DFT results

rhombohedral GaAlP2 (R3m), +4.5% equibiaxial strain in (0001), other strain components zero by DFT-PBEsol → strain-induced change in total energy 48.69 meV per atom, direction-averaged in-plane stress σ_ip (positive for tension) 7.829 GPa
hexagonal MoCrC2 (P63/mmc), +0.5% biaxial strain parallel to (0001) by PET-OMat-S (machine-learned potential) → strain-induced change in total energy 0.908 meV per atom, direction-averaged in-plane stress σ_ip (positive for tension) 3.053 GPa
rhombohedral GaAl6As6Sb (R3m), -1.5% equibiaxial strain in (0001), other strain components zero by GFN1-xTB (tight binding) → strain-induced change in total energy 5.060 meV per atom, direction-averaged in-plane stress σ_ip (positive for tension) -2.497 GPa
rhombohedral Cd5Sn (R32), +1% biaxial strain parallel to (0001) by DFT-PBEsol (remark: doubtful) → strain-induced change in total energy -0.437 meV per atom
rhombohedral InGaAsSb (R3m), +0.5% biaxial strain parallel to (0001) by PET-OMat-S (machine-learned potential) → strain-induced change in total energy 0.503 meV per atom, direction-averaged in-plane stress σ_ip (positive for tension) 0.530 GPa
zinc-blende ZnS (F-43m), +3% equibiaxial strain in (001), other strain components zero by DFT-PBE (remark: doubtful) → strain-induced change in total energy 12.94 meV per atom
rhombohedral Mg2Zn3S5 (R3m), +3% biaxial strain parallel to (0001) by PET-MAD-S 1.6+D3(BJ) (machine-learned potential) → strain-induced change in total energy 14.18 meV per atom, direction-averaged in-plane stress σ_ip (positive for tension) 3.630 GPa
rhombohedral HgGaAlO4 (R3m), shear strain of +4.5% between the [11-20] and [0001] directions by PET-MAD-S 1.6 (machine-learned potential) → strain-induced change in total energy 3.484 meV per atom, τ_shear 2.269 GPa
orthorhombic RuIrCu6Al8 (Cmmm), under uniaxial strain of +1% in the [100] direction, other dimensions fixed by MACE-MPA-0 (machine-learned potential) → strain-induced change in total energy 0.754 meV per atom, uniaxial stress (tension positive) 1.789 GPa
rhombohedral silicon carbide (SiC) (R-3m), under uniaxial strain of +1.6% in the [11-20] direction, other dimensions fixed by DFT-PBE → strain-induced change in total energy 3.927 meV per atom, uniaxial stress (tension positive) 6.980 GPa
tetragonal Co2Pd3Si10 (I4/mmm), +1.6% biaxial strain parallel to (001) by vdW-DF (remark: doubtful) → strain-induced change in total energy 2.044 meV per atom
CdBiO2Cl (P21/m), +1% uniaxial strain along [001] by PBE+D3(BJ) → strain-induced change in total energy 0.347 meV per atom, uniaxial stress (tension positive) 0.615 GPa
CdB2ZrO6 (R-3), +2% biaxial strain in the (0001) plane by MACE-MPA-0 (machine-learned potential) → strain-induced change in total energy 7.214 meV per atom, direction-averaged in-plane stress σ_ip (positive for tension) 5.026 GPa
ReO3-type tungsten(VI) oxide, +1% [001] uniaxial strain by DFT-PBE → strain-induced change in total energy 2.462 meV per atom, uniaxial stress (tension positive) 5.728 GPa
TiNiAl2 (I4/mmm), +3% uniaxial strain along [001] by MEAM (force field) (remark: doubtful: it relaxed to a cell whose proportions differ from the given one's by over 8%) → strain-induced change in total energy 1.591 meV per atom, uniaxial stress (tension positive) 0.983 GPa
rhombohedral TiVC2 (R-3m), -3% equibiaxial strain in (11-20), other strain components zero by DFT-PBE (remark: doubtful) → strain-induced change in total energy 39.84 meV per atom